| crystal | space group | method | remark | formation enthalpy [eV/atom] |
|---|---|---|---|---|
| rhombohedral Pt2PdSi4 | R-3m | r2SCAN+SOC | doubtful: it includes the strain energy of another functional's geometry | -0.5 |
| Mg2Zn4Se4TeS | Cm | DFT-PBEsol | - | -0.8 |